First-principles data

Within r²SCAN+rVV10, Cs3Zr7BCl20 (space group R-3c) is found to have an occupied Cl 3p band center relative to the valence band maximum of -4.34 eV.

Within r²SCAN+rVV10, Sn4I7Br (space group P3m1) is found to have an occupied Br 4p band center relative to the valence band maximum of -2.87 eV.

Within r²SCAN+rVV10, CsFeZrSe₃ (space group P2₁/m) is found to have an occupied Se 4p band center relative to the valence band maximum of -3.32 eV.

Cs₃Pb₂I₃Cl₄ (space group Immm) was studied in r²SCAN+rVV10, where its occupied I 5p band center relative to the valence band maximum equals -1.79 eV, its 3p orbital population per Cl atom (occupied states) equals 5.6 and its occupied Cl 3p band center relative to the valence band maximum equals -2.44 eV.

Within r²SCAN+rVV10, Tl₃SeI (space group P6₃/mmc) is found to have an occupied I 5p band center relative to the valence band maximum of -1.94 eV.

Within r²SCAN+rVV10, Ba₂ScAlTe₅ (space group Cmc2₁) is found to have an occupied Te 5s band center relative to the valence band maximum of -10.31 eV, a 5p orbital population per Te atom (occupied states) of 4.9 and an occupied Te 5p band center relative to the valence band maximum of -1.82 eV.

Within r²SCAN+rVV10, Cs₂HgTaBr₆ (space group Pmmn) is found to have an occupied Br 4p band center relative to the valence band maximum of -3.67 eV.

Within r²SCAN+rVV10, KTlSr₂Cl₆ (space group R3) is found to have an occupied Cl 3p band center relative to the valence band maximum of -1.44 eV.

Within r²SCAN+rVV10, Sr₂Ag₂US₆ (space group C2/m) is found to have an occupied S 3p band center relative to the valence band maximum of -2.45 eV.

RbTlTe (space group Pnma) was studied in r²SCAN+rVV10, where its occupied Te 5s band center relative to the valence band maximum equals -10.45 eV, its 5p orbital population per Te atom (occupied states) equals 4.7 and its occupied Te 5p band center relative to the valence band maximum equals -1.82 eV.

Within r²SCAN+rVV10, Cs₃SrSn₂Br₉ (space group P3̄m1) is found to have an occupied Br 4p band center relative to the valence band maximum of -2.87 eV.

Within r²SCAN+rVV10, Cs₃Ba₂PaTe₆ (space group C2/m) is found to have an occupied Pa 5f band center relative to the valence band maximum of -0.55 eV, a 5s orbital population per Te atom (occupied states) of 1.8, an occupied Te 5s band center relative to the valence band maximum of -9.51 eV, a 5p orbital population per Te atom (occupied states) of 4.9 and an occupied Te 5p band center relative to the valence band maximum of -0.99 eV.

Within r²SCAN+rVV10, C₄H₆PtS₆ (space group P2₁/c) is found to have an occupied S 3p band center relative to the valence band maximum of -4.18 eV.

Rb3USe4 (space group P2/c) was studied in r²SCAN+rVV10, where its occupied Se 4p band center relative to the valence band maximum equals -1.26 eV.

Within r²SCAN+rVV10, KMnPSe₅ (space group C2/m) is found to have an occupied Se 4p band center relative to the valence band maximum of -2.61 eV.

Within r²SCAN+rVV10, CdGa₂Br₂Cl₂ (space group C2/m) is found to have an occupied Br 4p band center relative to the valence band maximum of -2.04 eV, a 3p orbital population per Cl atom (occupied states) of 5.4 and an occupied Cl 3p band center relative to the valence band maximum of -2.92 eV.

Within r²SCAN+rVV10, RbK2AlSb2 (space group Ibam) is found to have an occupied Sb 5s band center relative to the valence band maximum of -8.27 eV, a 5p orbital population per Sb atom (occupied states) of 4.3 and an occupied Sb 5p band center relative to the valence band maximum of -1.28 eV.

Cu₆MnTaS₈ (space group P4̄m2) was studied in r2SCAN meta-GGA, where its occupied S 3p band center relative to the valence band maximum equals -3.75 eV.

KNaSnS₃ (space group Cmcm) was studied in r²SCAN+rVV10, where its occupied S 3p band center relative to the valence band maximum equals -1.81 eV.

CaLaAuSe₃ (space group P2₁/m) was studied in r²SCAN+rVV10, where its occupied Se 4p band center relative to the valence band maximum equals -2.70 eV.

Within r²SCAN+rVV10, KTl₂Cl₄ (space group C2/m) is found to have an occupied Cl 3p band center relative to the valence band maximum of -1.91 eV.

Cs₂CdSiSe₄ (space group Fddd) was studied in r²SCAN+rVV10, where its occupied Se 4p band center relative to the valence band maximum equals -1.74 eV.

Within r²SCAN+rVV10, BiTe2Br4 (space group P-1) is found to have an occupied Te 5p band center relative to the valence band maximum of -2.33 eV, a 4p orbital population per Br atom (occupied states) of 5.4 and an occupied Br 4p band center relative to the valence band maximum of -1.65 eV.

Tl₄AtBr₃ (space group Cmmm) was studied in r²SCAN+rVV10, where its occupied Br 4p band center relative to the valence band maximum equals -2.23 eV.